First-principles data

Compound; Symmetry; Theory; Calculated minimum direct band gap [eV]
CdMgSSe; Cm; B3PW91; 2.980